crystal & space group & case & method & remark & result & measured \\
\hline
Mg₆In₂N & Fm3̄m & (111) slab, 5.1 Å slab & LDA & doubtful & density of states N(E) averaged over approximately EF ± 0.2 eV 0.455 states/eV per atom & - \\
La₂Cu₃Ge & Fmmm & V_La⁰ (next to 8 Cu and 4 Ge), 36-atom simulation cell & LDA & - & density of states N(E) averaged over approximately EF ± 0.4 eV 0.671 states/eV per atom & - \\
α-Po & - & (001) slab, 9.9 Å slab & r²SCAN & - & density of states N(E) averaged over approximately EF ± 0.2 eV 0.613 states/eV per atom & - \\
AsSeCl & C2/m & As_Se⁰, 36 atoms per supercell, pure elements as reference & rVV10 & - & formation enthalpy 1.05 eV & - \\
Zr₃AlC & Cmcm & Hf_Zr (15-fold site), 1 in every 18 substituted & PBEsol & - & density of states N(E) averaged over approximately EF ± 0.4 eV 0.707 states/eV per atom & - \\
Ni₂ZnAl₂ & P4/mbm & Al_Ni⁰, 30 atoms per supercell, pure elements as reference & LDA & doubtful: it includes the strain energy of another functional's geometry & formation enthalpy 1.68 eV & - \\
BiVO4 & Pnna & - & HSE06 & - & computed largest gap near EF 3.550 eV; computed energy gap between occupied and unoccupied states 3.550 eV & - \\
Ta₅Nb₂Ni₆ & R3̄m & (101̄1) slab, 12.5 Å slab & r²SCAN & - & density of states N(E) averaged over approximately EF ± 0.2 eV 1.030 states/eV per atom & - \\
AlIn4P2Sb3 & Cm & - & r²SCAN & doubtful: the gap is so narrow that the bands may be inverted & orientationally averaged effective hole mass (harmonic average) 0.286 m_0 & - \\
anti-NiAs-type NbN & - & Zn_Nb, 1 in every 18 substituted & LDA (VWN) & - & density of states N(E) averaged over approximately EF ± 0.4 eV 0.275 states/eV per atom & - \\
CoAlCl6 & - & neutral Al vacancy in a sheet, 32-atom cell & r2SCAN+rVV10 & doubtful: the run may have ended in a false, metastable or unconverged electronic or spin state & E_vac − E_VBM 7.48 eV & - \\
ScHf₂Fe₉ & R3̄m & Hf_Fe⁰ (site 2 of 3), 36 atoms per supercell, pure elements as reference & r²SCAN & - & formation enthalpy 0.89 eV & - \\
TaMn₂Ge & Fm3̄m & (110) slab, 8.3 Å slab & HSE06 & doubtful: it includes the strain energy of another functional's geometry & surface energy σ 1.33 J/m² & - \\
Cu₄Cd₂Si₂Te₇Se & P1 & - & PET-MAD-S 1.6 (machine-learned potential) & - & Voigt–Reuss–Hill shear modulus 17.19 GPa; isotropic Young's modulus in the Voigt–Reuss–Hill (VRH) scheme 46.23 GPa; frequency of the highest optical mode at Γ in the computed cell 347.9 cm⁻¹; mixing enthalpy with respect to Aem2 Cu₂CdSiTe₄ and Aem2 Cu₂CdSiSe₄ 6.422 meV per atom; VRH Poisson's ratio 0.344; polycrystalline longitudinal sound velocity 3.578 km/s & - \\
AuAl & Pnma & (010) slab, 7.0 Å slab & HSE06 & - & computed electronic band gap 0.00 eV & bulk AuAl (phase not stated): band gap 0 eV (metallic, no gap) \\
W₂Ru₃Ir₃ & P6̄m2 & Hf_W (site 1 of 2), 1 in every 6 substituted & PBEsol & - & density of states N(E) averaged over approximately EF ± 0.4 eV 0.735 states/eV per atom & - \\